Zr3GeN (Cmcm) / r2SCAN+D3(BJ)-ATM / electronic DOS in a window of about ±0.4 eV centered on the Fermi energy: 0.425 states/eV per atom
Hf₅IrGa₂ (#69) / HSE06 / electronic DOS in a window of about ±0.4 eV centered on the Fermi energy: 0.798 states/eV per atom
Cr3WB4 (Pc) / r2SCAN / electronic DOS in a window of about ±0.4 eV centered on the Fermi energy: 0.535 states/eV per atom / energy of mixing ΔE_mix (reference states: CrB and WB, both in space group I41/amd): 15.67 meV/atom
ZrP (zirconium monophosphide) (#160), Sb-on-P substitution (Sb_P) (site 2 of 2), 1-in-14 replacement / AM05 / electronic DOS in a window of about ±0.4 eV centered on the Fermi energy: 0.343 states/eV per atom
Cr3Si-type Nb₃Pt, Sr-on-Nb substitution (Sr_Nb), 1-in-24 replacement / PBEsol / electronic DOS in a window of about ±0.4 eV centered on the Fermi energy: 0.989 states/eV per atom
Hf₅NbAl₂C₄ (#156), neutral C self-interstitial (Cᵢ), calculated in a cell of 36 atoms / rSCAN / electronic DOS in a window of about ±0.4 eV centered on the Fermi energy: 0.261 states/eV per atom
Yb₂GdIn₃ (#164) / HSE06 / electronic DOS in a window of about ±0.4 eV centered on the Fermi energy: 0.420 states/eV per atom / spin polarisation of the electronic states near the Fermi level: 2.68 % / highest spin moment of any atom: 7.177 μB
Zr₅TiBSb₂ (#38) / PBEsol / electronic DOS in a window of about ±0.4 eV centered on the Fermi energy: 0.530 states/eV per atom / energy of mixing ΔE_mix (reference states: Ti₆BSb₂ and Zr₆BSb₂, both in space group P6̄2m): -6.237 meV/atom
CuAu-type NbIr / SOGGA / electronic DOS in a window of about ±0.4 eV centered on the Fermi energy: 0.850 states/eV per atom
AuAg₁₄Bi (#38), neutral O at an interstitial site (Oᵢ), calculated in a cell of 32 atoms / PBEsol / electronic DOS in a window of about ±0.4 eV centered on the Fermi energy: 0.292 states/eV per atom
Ca₂Pt₄ZnSn₃ (#115), neutral vacancy on the Pt sublattice (V_Pt) (site 2 of 3), calculated in a cell of 30 atoms / SG4 / electronic DOS in a window of about ±0.4 eV centered on the Fermi energy: 0.476 states/eV per atom
TiTaGe (I4/mmm) / HSE06 / electronic DOS in a window of about ±0.4 eV centered on the Fermi energy: 0.423 states/eV per atom